Simulation summary

crystal  system  theory  remark  result
La₂O₃(0001) (hexagonal, hydroxylated, 10.0 OH/nm²)  reaction HfCl4 → HfCl3* + Cl* at a full inhibitor layer of butanethiol (bound by BuSH + OH* → C4H9S* + H2O; 5.8 per nm²), 1.20 nm² of surface per supercell  r²SCAN+rVV10  not checked against measurements; includes a rearrangement of the surface; other bonds change too; the inhibitors move aside, over an unknown barrier; the slab has a lower form; the surface has many forms, and lower ones may exist  reaction energy to the adsorbed products, relative to the separated reactants 1.00 eV
a-Al₂O₃ (7.2 OH/nm²)  reaction C6H12BO3* + H* → C6H13BO3 at a full inhibitor layer of pinacolborane (bound by HBpin + H* → BC6H12O2* + H2; 2.7 per nm²), 1.11 nm² of surface per supercell  transition-state theory on rev-vdW-DF2//r²SCAN+rVV10  r2SCAN+rVV10 missed its lab check on layers' densities and losses; one patch of a glass that a learned potential made; the slab has a lower form  Arrhenius activation energy Ea,f of the forward step, T = 250 °C 0.54 eV; decadic logarithm of the rate constant for the forward step in s⁻¹ at 250 °C 7.9; log10(k_−1/s⁻¹) for the reverse step at 250 °C 12.3; Arrhenius-form activation energy for release of the gaseous product from the surface at 250 °C 0.64 eV; common logarithm of k_des in s⁻¹ for the volatile product at 250 °C 12.0
clean ruthenium (0001) surface  reaction CoCp2 → C10H9Co* + H* (by C-H scission; CoCp2 = bis(cyclopentadienyl)cobalt) at a full inhibitor layer of aniline (bound by aniline → C6H6N* + ½ H2; 1.9 per nm²), 1.57 nm² of surface per supercell  r²SCAN+rVV10  -  QTAIM charge of the reacting Ru atom at the transition state 0.07 e; QTAIM charge of the reacting C atom at the transition state -0.19 e; QTAIM charge of the reacting H atom at the transition state 0.00 e
amorphous HfO2 with 6.7 OH per nm²  reaction O-[C3H9Si]* + ZrCp(NMe2)3 → O-Zr(C5H5)(NMe2)2* + [C3H9Si]NMe2 (ZrCp(NMe2)3 = (cyclopentadienyl)tris(dimethylamido)zirconium) at a full inhibitor layer of (dimethylamino)trimethylsilane (bound by SiMe3(NMe2) + H* → SiC3H9* + C2H7N; 2.5 per nm²), less one molecule per cell,, 1.19 nm² cell, gas at 10 Pa  transition-state theory on HSE06-D3(BJ)//r²SCAN+rVV10  not checked against measurements; from a constrained structure, not a true saddle; one patch of a glass that a learned potential made; with estimated vibrations  log10 of the site-normalized net reaction rate in s⁻¹ at 150 °C, with competing channels neglected -13.7; log10 of the site-normalized net reaction rate in s⁻¹ at 250 °C, with competing channels neglected -12.1; log10 of the site-normalized net reaction rate in s⁻¹ at 350 °C, with competing channels neglected -11.1